formula; space group; case; method; result
(001) antimony sulfide surface; P-1; outermost layer S, subsurface S and Sb; r²SCAN+rVV10; outer atoms move out from slab middle (S) 0.00 Å
(121) palladium(II) selenide surface; P42/m; outermost layer Se, subsurface Se and Pd; DFT (r2SCAN); outer atoms move out from slab middle (Se) -0.12 Å
(201) GdTa3O9 surface; C2/m; outermost layer Gd, subsurface 2 O; DFT (r2SCAN); outer atoms move out from slab middle (Gd) -0.26 Å
(110) Al2TeSe4 surface; I4/m; outermost layer half a layer of Te, subsurface Se; r²SCAN+rVV10; outer atoms move out from slab middle (Te) -0.39 Å
AlVMoO7; Pnma; (100) surface, ending in O over MoO2; DFT (r2SCAN); outer atoms move out from slab middle (O) -0.09 Å
La3InTe2; Immm; (103) surface, ending in La3InTe2 over La3InTe2; r²SCAN+rVV10; "outer atoms move out from slab middle (La) -0.13 Å; outer atoms move out from slab middle (Te) 0.15 Å; outer atoms move out from slab middle (In) 0.01 Å"
(100) LiBeAs surface; P4/nmm; outermost layer half a layer of LiBeAs, subsurface LiBeAs; DFT (r2SCAN); "outer atoms move out from slab middle (Li) -0.25 Å; outer atoms move out from slab middle (As) 0.03 Å; outer atoms move out from slab middle (Be) -0.28 Å"
Ru2Al3; I4/mmm; (001) surface, ending in Al over Ru; DFT (r2SCAN); outer atoms move out from slab middle (Al) -0.07 Å
LiMg2Tl; Fm-3m; (110) surface, ending in LiMg2Tl over LiMg2Tl; DFT (r2SCAN); "outer atoms move out from slab middle (Li) 0.43 Å; outer atoms move out from slab middle (Mg) 0.05 Å; outer atoms move out from slab middle (Tl) 0.15 Å"
(010) Y2Co3Si5 surface; Ibam; outermost layer Si, subsurface YCo; DFT (r2SCAN); outer atoms move out from slab middle (Si) -0.43 Å
(110) UV2Al20 surface; Fd-3m; outermost layer half a layer of VAl, subsurface 2 Al; DFT (r2SCAN); "outer atoms move out from slab middle (V) 0.00 Å; outer atoms move out from slab middle (Al) -0.35 Å"
Ba2InSn; P21/m; (001) surface, ending in Ba over Sn; DFT (r2SCAN); outer atoms move out from slab middle (Ba) -0.28 Å
(100) ferric titanate surface; Cmcm; outermost layer Fe2TiO5, subsurface Fe2TiO5; r²SCAN+U; "outer atoms move out from slab middle (Ti) -0.14 Å; outer atoms move out from slab middle (Fe) -0.06 Å"
Hf2MoO6; P-1; (012) surface, ending in O over O and Hf2MoO2; r²SCAN+U; outer atoms move out from slab middle (O) -0.10 Å
(010) wurtzite-stannite copper cadmium germanium sulfide surface; -; outermost layer 2 S, subsurface 2 Cu; DFT (r2SCAN); outer atoms move out from slab middle (S) 0.04 Å
(100) Rb8Fe2O7 surface; P21/c; outermost layer O, subsurface Rb; r²SCAN+U; outer atoms move out from slab middle (O) -0.21 Å